{"formula": "Co-Ir compound CoIr3", "sg": "Pm-3m", "xc": "MS2", "volume [Å³ per atom]": 13.1}
{"formula": "Ba2TlPCl2", "sg": "P-6m2", "case": "-0.75% uniaxial strain along [1-100]", "xc": "r2SCAN", "calculated smallest direct gap [eV]": 0.852}